Calculated properties

- amorphous In-Ga-Zn oxide (In:Ga:Zn = 1:2:1), In atom (neighbours O at 2.14, 2.17, 2.19, 2.19 and 2.20 Å; nearest metal Zn at 3.10 Å; 1.94 Å from the defect) at an O vacancy (charge +1; the missing O was bonded to 1 In, 2 Ga and 1 Zn; nearest metals Ga at 1.8 Å, In at 1.9 Å, Ga at 2.5 Å, Zn at 2.6 Å and Ga at 3.8 Å): r²SCAN (remark: a learned potential made the glass; this form is never the stable one in HSE06) net s spin on the atom (in its PAW sphere) 0.033 electrons, net p spin on the atom (in its PAW sphere) 0.031 electrons, net d spin on the atom (in its PAW sphere) 0.012 electrons
- an extra Zn atom in hydrogenated amorphous silicon carbonitride (SiCN:H) with 39% H, charge +2, Fermi level at mid-gap, mean over cells' lowest sites: r²SCAN (remark: not checked against measurements; the glass is a bond-switching model; the glass settled further in some cells) solution energy (against bulk Zn) 3.24 eV, solution energy (against a free Zn atom) 1.77 eV